Simulation summary

ωB97M-V/SMD//B3LYP-D4 predicts that the second transition state in the aqueous cleavage of the Si-Si bond of Si(SiH3)F2-SiH3 (a cluster model of silicon) by HF2⁻ (4 further explicit waters, etchant at 1 mol/L, associative path; at this point: Si-F forms and H transfer) has a Si-Si Wiberg bond order (bond to the leaving group) of 0.86, an intrinsic atomic orbital charge on the central Si of 1.27 e, an intrinsic atomic orbital charge on the leaving Si of 0.24 e and a Si-F Wiberg bond order (forming bond) of 0.17. ωB97M-V/SMD//B3LYP-D4 predicts that the first intermediate in the aqueous cleavage of the Si-Si bond of SiF3-SiH2OH (a cluster model of silicon) by water (3 further explicit waters, in pure water, associative path; at this point: adduct) has a Si-Si Wiberg bond order (bond to the leaving group) of 0.86, an intrinsic atomic orbital charge on the central Si of 1.62 e, an intrinsic atomic orbital charge on the leaving Si of 0.73 e and a Si-O Wiberg bond order (new bond) of 0.66. ωB97M-V/SMD//B3LYP-D4 gives the first transition state in the aqueous cleavage of the Si-Si bond of SiH3-SiH3 (a cluster model of silicon) by F⁻ (4 further explicit waters, etchant at 1 mol/L, associative path; at this point: Si-F forms) a Si-Si Wiberg bond order (bond to the leaving group) of 1, an intrinsic atomic orbital charge on the central Si of 0.47 e, an intrinsic atomic orbital charge on the leaving Si of 0.36 e and a Si-F Wiberg bond order (forming bond) of 0.14. ωB97M-V/SMD//B3LYP-D4 predicts that the second transition state in the aqueous oxidation of the Si-Si bond of SiHF-Si on an edge of a ten-atom cage cut from silicon and capped with H, as on a (100) face (a cluster model of silicon) by H2O2 with NH3 (3 further explicit waters, etchant at 1 mol/L, its parts already together, multistep oxidation; at this point: Si-O forms, Si-Si breaks, O-O breaks and H transfer) has a Si-Si Wiberg bond order (bond to the leaving group) of 0.66, an intrinsic atomic orbital charge on the central Si of 0.98 e and an intrinsic atomic orbital charge on the leaving Si of -0.04 e. ωB97M-V/SMD//B3LYP-D4 predicts that the second transition state in the aqueous oxidation of the Si-Si bond of SiHF-Si on an edge of a ten-atom cage cut from silicon and capped with H, as on a (100) face (a cluster model of silicon) by peracetic acid with HF (3 further explicit waters, etchant at 1 mol/L, its parts already together, multistep oxidation; at this point: Si-O forms, Si-Si breaks, O-O breaks and H transfer) has a Si-Si Wiberg bond order (bond to the leaving group) of 0.72, an intrinsic atomic orbital charge on the central Si of 0.88 e and an intrinsic atomic orbital charge on the leaving Si of 0.01 e. ωB97M-V/SMD//B3LYP-D4 gives the first transition state in the aqueous cleavage of the Si-Si bond of Si(SiH3)2F-SiH3 (a cluster model of silicon) by water (helped by NH3) (3 further explicit waters, etchant at 1 mol/L, associative path; at this point: Si-O forms and H transfer) a Si-Si Wiberg bond order (bond to the leaving group) of 0.96, an intrinsic atomic orbital charge on the central Si of 0.56 e, an intrinsic atomic orbital charge on the leaving Si of 0.37 e and a Si-O Wiberg bond order (forming bond) of 0.36.